BaSrRhNiO6 (F-43m) / DFT-r2SCAN / total magnetic moment per atom: 0.50 μB per atom
ScIn2AlN4 (Cmmm) / MACE-MPA-0 (machine-learned potential) / Hill-averaged shear modulus GH: 106.4 GPa / VRH Young's modulus: 269.0 GPa / isotropic Poisson ratio (VRH): 0.264 / polycrystalline longitudinal elastic wave velocity vl: 7.175 km/s / polycrystalline transverse sound velocity: 4.064 km/s / θD from elastic constants: 595.7 K
Fr2NaBiH2F4 (I4/mmm) / r2SCAN+D3(BJ) / frequency of the lowest Γ-point optical mode (negative values denote imaginary frequencies): 53.84 cm^-1 / ε∞ (isotropic average): 3.070 / orientationally averaged refractive index in the long-wavelength limit: 1.752 / optical birefringence (extraordinary minus ordinary): 0.177
Pb3Sn3S2Se4 (P-3m1) / PET-OMAD-S (machine-learned potential) / formation energy from the elements: -0.49 eV per atom
TaAgAl (I4mm) / DFT-r2SCAN / formation energy from the elements: -0.05 eV per atom
SrAl2O4 (strontium aluminate) (C2), under biaxial strain of +1.5% in the (010) plane, other dimensions fixed / DFT-r2SCAN / frequency of the lowest Γ-point optical mode (negative values denote imaginary frequencies): 68.60 cm^-1 / ε∞ (isotropic average): 2.732 / orientationally averaged refractive index in the long-wavelength limit: 1.653; vs expt.: unstrained SrAl2O4 (P21): refractive index = 1.663 (at 589 nm, greatest principal value)
LiTlI2 (Cmcm) / r2SCAN+rVV10+SOC / reciprocal of the direction-averaged inverse hole effective mass: 0.481 m_e
Hf3PtS7Te (R3m) / MACE-MPA-0 (machine-learned potential) / Hill-averaged shear modulus GH: 21.43 GPa / VRH Young's modulus: 55.40 GPa / second-order elastic constant C11: 72.59 GPa / second-order elastic constant C12: 27.45 GPa / second-order elastic constant C13: 31.11 GPa / second-order elastic constant C33: 76.88 GPa
SnPbGe4S2Te4 (Cm) / DFT-PBEsol / Hill-averaged shear modulus GH: 27.78 GPa / VRH Young's modulus: 68.66 GPa / maximum zone-centre vibrational frequency of the computational cell: 205.4 cm^-1 / mixing energy relative to SnGe2STe2 and PbGe2STe2 in the P3m1 structure: -0.842 meV per atom / isotropic Poisson ratio (VRH): 0.236 / polycrystalline longitudinal elastic wave velocity vl: 3.548 km/s
SrCa3Zn2 (P4/mmm) / PET-OMAD-S (machine-learned potential) (remark: without LO-TO splitting) / maximum zone-center phonon frequency (no LO-TO splitting): 175 cm^-1
Sr2CdO3 (I4/mmm) / HSE06+BSE / refractive index at λ = 589 nm from the Bethe–Salpeter equation: 2.262
Sn5GeSe6 (C2/m) / DFT-PBEsol / volume: 25.5 Å3/atom
β-magnesium silver antimonide / DFT-r2SCAN / a-axis lattice constant: 4.392 Å / c-axis length: 6.901 Å / volumetric mass density: 6.334 g/cm^3 / mean nearest-neighbor separation: 2.892 Å
In4O4I3Br (Cm) / r2SCAN+D3(BJ) / frequency of the lowest Γ-point optical mode (negative values denote imaginary frequencies): -53.84 cm^-1
MgCdZn2Te4 (I-4) / PET-MAD-S 1.6 (machine-learned potential) / Hill-averaged shear modulus GH: 17.39 GPa / VRH Young's modulus: 45.82 GPa / maximum zone-centre vibrational frequency of the computational cell: 252.4 cm^-1 / mixing energy relative to MgZnTe2 and CdZnTe2 in the I-42d structure: -1.532 meV per atom / isotropic Poisson ratio (VRH): 0.318 / polycrystalline longitudinal elastic wave velocity vl: 3.551 km/s
Rb2TlPO4 (I-42m) / HLE16 / ε∞ (isotropic average): 2.466 / orientationally averaged refractive index in the long-wavelength limit: 1.571 / optical birefringence (extraordinary minus ordinary): 0.101